First-principles data

formula  symmetry  case  theory  remark  result
zircon-type HfSiO4  -  Ti-B pair (Ti_Hf–B_Si), charge -1, C2v symmetry, local vibrational mode: the highest of 4, in a phonon gap  DFT-r2SCAN  -  share of the mode's kinetic energy (on the defect's B) 0.56; share of the mode's kinetic energy (on an O 1.48 Å from the defect's B, the higher in share of 2 such) 0.06; share of the mode's kinetic energy (on an O 1.48 Å from the defect's B, the lower in share of 2 such) 0.06; angle of the motion from the c axis (for the defect's B) 90 degrees
zinc-blende InP  -  H-O pair (H_i–O_P), charge +2, Cs symmetry, local vibrational mode: the 3rd highest of 5, a bend or wag of H across its bond to O  DFT-r2SCAN  the structure may be metastable in r2SCAN  share of the mode's kinetic energy (on the defect's H) 0.94; share of the mode's kinetic energy (on the defect's O) 0.05; angle of the motion from a ⟨100⟩ direction (for the defect's H) 15 degrees
romarchite (SnO)  -  H-K pair (H_i–K_Sn), charge 0, C1 but nearly Cs symmetry, local vibrational mode: the highest of 3, mainly a stretch of O-H  DFT-r2SCAN  the structure may be metastable in r2SCAN  share of the mode's kinetic energy (on the defect's H) 0.94; share of the mode's kinetic energy (on an O 0.98 Å from the defect's H) 0.06; angle of the motion from the c axis (for the defect's H) 41 degrees
4H-SiC  -  Cl-B pair (Cl_C–B_C), 4H polytype, charge -2, C1 symmetry, local vibrational mode: the only one, mainly a stretch of Si-B  DFT-r2SCAN  may lie within the host's longitudinal optical band  share of the mode's kinetic energy (on the defect's B) 0.62; share of the mode's kinetic energy (on a Si 1.86 Å from the defect's B) 0.12; angle of the motion from the c axis (for the defect's B) 28 degrees
m-ZrO2  -  Ca-C pair (Ca_Zr–C_O), charge +4, at a 3-fold site of O, C1 symmetry, local vibrational mode: the 3rd highest of 4, mostly of atoms other than the defect's C  DFT-r2SCAN  -  share of the mode's kinetic energy (on an O 1.29 Å from the defect's C, the higher in share of 2 such) 0.35; share of the mode's kinetic energy (on an O 1.29 Å from the defect's C, the lower in share of 2 such) 0.34; share of the mode's kinetic energy (on an O 1.27 Å from the defect's C) 0.31
CaF2  Fm-3m  H-Y pair (H_i–Y_Ca), charge 0, C4v symmetry, local vibrational mode: the highest of 3, mainly a stretch of Y-H  DFT-r2SCAN  -  share of the mode's kinetic energy (on the defect's H) 0.97; angle of the motion from a ⟨100⟩ direction (for the defect's H) 2 degrees
α-quartz GeO2  P3121  P-Al pair (P_Ge–Al_Ge), charge 0, C1 symmetry, local vibrational mode: the 12th highest of 12, in a phonon gap  DFT-r2SCAN  may lie within the host's longitudinal optical band  share of the mode's kinetic energy (on a nearby Ge) 0.03; share of the mode's kinetic energy (on an O 1.55 Å from the defect's P, the higher in share of 2 such) 0.03; share of the mode's kinetic energy (on an O 1.55 Å from the defect's P, the lower in share of 2 such) 0.03
wurtzite GaN  P63mc  B on Ga's site next to interstitial Li, charge +1, Cs symmetry, local vibrational mode: the 4th highest of 9, mostly of atoms other than the defect's Li and B, in a phonon gap  DFT-r2SCAN  -  share of the mode's kinetic energy (on an N 1.67 Å from the defect's B) 0.36; share of the mode's kinetic energy (on an N 1.69 Å from the defect's B) 0.30; share of the mode's kinetic energy (on the defect's B) 0.07; share of the mode's kinetic energy (on an N 1.58 Å from the defect's B) 0.06; share of the mode's kinetic energy (on an N 1.79 Å from the defect's B) 0.04; share of the mode's kinetic energy (on an N 2.04 Å from the defect's Li) 0.03
zinc-blende AlAs  F-43m  Si-O pair (Si_Al–O_As), charge 0, C3v symmetry, local vibrational mode: the 3rd highest of 8, 2-fold degenerate, in a phonon gap  DFT-r2SCAN  less sure, as it changed much with one k-point  share of the mode's kinetic energy (on the defect's Si) 0.38; share of the mode's kinetic energy (on an As 2.45 Å from the defect's Si, the highest in share of 3 such) 0.04; share of the mode's kinetic energy (on an As 2.45 Å from the defect's Si, the 2nd highest in share of 3 such) 0.04; share of the mode's kinetic energy (on an As 2.45 Å from the defect's Si, the 3rd highest in share of 3 such) 0.04; share of the mode's kinetic energy (on a nearby Al, the highest in share of 3 such) 0.04; share of the mode's kinetic energy (on a nearby Al, the 2nd highest in share of 3 such) 0.03
rock-salt MgO  -  B-Al pair (B_Mg–Al_Mg), charge +1, Cs symmetry, local vibrational mode: the 2nd highest of 3  DFT-r2SCAN  -  share of the mode's kinetic energy (on the defect's B) 0.57; share of the mode's kinetic energy (on an O 1.55 Å from the defect's B, the higher in share of 2 such) 0.09; share of the mode's kinetic energy (on an O 1.55 Å from the defect's B, the lower in share of 2 such) 0.05; share of the mode's kinetic energy (on an O 1.54 Å from the defect's B) 0.05; share of the mode's kinetic energy (on a Mg 2.54 Å from the defect's B) 0.02; angle of the motion from a ⟨111⟩ direction (for the defect's B) 19 degrees
zinc-blende GaSb  F-43m  H-Be pair (H_i–Be_Ga), charge 0, C3v symmetry, local vibrational mode: the 4th highest of 4, a bend or wag of H across its bonds to Be and Sb, 2-fold degenerate  DFT-r2SCAN  -  share of the mode's kinetic energy (on the defect's H) 0.64; share of the mode's kinetic energy (on a nearby Ga, the highest in share of 3 such) 0.08; share of the mode's kinetic energy (on a nearby Ga, the 2nd highest in share of 3 such) 0.07; share of the mode's kinetic energy (on a nearby Ga, the 3rd highest in share of 3 such) 0.07; share of the mode's kinetic energy (on a Sb 1.76 Å from the defect's H) 0.06
Ge-I  -  C-Bi pair (C_Ge–Bi_Ge), at the measured lattice, charge +1, C3v symmetry, local vibrational mode: the highest of 2, 2-fold degenerate  DFT-r2SCAN  -  share of the mode's kinetic energy (on the defect's C) 0.94; share of the mode's kinetic energy (on a Ge 2.09 Å from the defect's C, the highest in share of 3 such) 0.02; share of the mode's kinetic energy (on a Ge 2.09 Å from the defect's C, the 2nd highest in share of 3 such) 0.02; share of the mode's kinetic energy (on a Ge 2.09 Å from the defect's C, the 3rd highest in share of 3 such) 0.02